Computed values

At the DFT (LDA) level, tetragonal ZrTaRu in I4mm, No. 107 shows a theoretical band gap of 0.0 eV.
At the DFT-HSE06 level, a rhombohedral La2Al2Se(11-20) slab in R-3m, No. 166 (8.7 Å thick film) shows a theoretical band gap of 0.0 eV.